{"compound": "CsCNS", "space_group": "No. 62", "system": "(1 0 0) slab, thickness t = 7.9 Å", "method": "r2SCAN", "mean NN distance [angstrom]": 1.795, "slab thickness between the outermost nuclei [angstrom]": 7.594, "smallest interatomic separation [angstrom]": 1.185}
{"compound": "alpha-tantalum hemicarbide", "space_group": "No. 164", "system": "(10-10) slab, thickness t = 13.4 Å", "method": "PBEsol", "mean NN distance [angstrom]": 2.152, "slab thickness between the outermost nuclei [angstrom]": 12.07, "smallest interatomic separation [angstrom]": 2.091}